DFT results

1. Ti4MnCr in #67, 2 + 2 superlattice: PBEsol calculated band gap 0.0 eV
2. NbMoS4 in R3m, 1 + 1 superlattice: GFN1-xTB (tight binding) calculated band gap 0.0 eV
3. CuAgAs2S2 in #26, 1 + 1 superlattice: HSE06 calculated band gap 0.6 eV
4. Nb2GaC (niobium gallium carbide) in #160: PBEsol calculated band gap 0.0 eV